Simulation summary

[MACE-MPA-0 (machine-learned potential)] Mg3Zn2O5 (R-3m), Ga substituting for Zn, 1 in 8: substitution energy = 0.6 eV
[r²SCAN] BiIn2Pd2 (P3m1, trigonal): cell length a = 4.593 Å, unit-cell parameter c = 11.96 Å
[PBEsol] Fe3Si (Fm-3m), As substituting for Si, 1 in 8: DOS within ~0.4 eV of E_F = 0.816 states/eV per atom, DOS spin polarization near E_F = 14.03 %, total spin magnetic moment of the cell = 38.14 Bohr magnetons, maximum spin magnetic moment on a single atom = 2.486 Bohr magnetons
[HSE06] MgIn2S4 (magnesium indium sulfide) (I4_1/amd, tetragonal): calculated largest energy gap near the Fermi level = 2.798 eV, calculated highest occupied to lowest unoccupied eigenvalue gap = 2.798 eV
[vdW-DF-cx] Ga2Al2GeO8 (C2/m), neutral Ga-on-Al antisite, 26-atom cell, from the pure elements (remark: doubtful: it includes the strain energy of another functional's geometry): defect formation enthalpy ΔH_f = 3.2 eV
[r2SCAN+rVV10] AlGaInN3 (Cm, monoclinic): reciprocal of the direction-averaged inverse hole effective mass = 0.492 m₀
[PBE] orthorhombic platinum monogermanide (100) surface, film thickness 8.7 Å: work function φ = 4.8 eV
[HSE06@PBE] HfZrO4 (HZO) (I4_1/a, tetragonal), (110)-oriented surface, film thickness 5.4 Å: electron affinity = 1.7 eV
[PBE+D3(BJ)] Bi2S3Sb2SeTe2 (Pm, monoclinic), sheet, 2-layer stack: average electron effective mass = 0.12 m₀
[PBE] RuO2 (ruthenium dioxide) (P4_2/mnm, tetragonal), nitrogen dopant on an oxygen site (N_{O}), site fraction 1/16 (remark: doubtful: the average over energy may be far from the value at the Fermi level itself, and can even change the other way): DOS within ~0.4 eV of E_F = 0.639 states/eV per atom
[GFN1-xTB (tight binding)] TiMoS4 (R3m) (remark: doubtful: it relaxed to a cell whose proportions differ from the given one's by over 8%): DOS within ~0.4 eV of E_F = 0.510 states/eV per atom
[PBEsol] purple plague (Al2Au) (Fm-3m): cell length a = 6.000 Å; vs experiment: a = 5.995 Å (C1)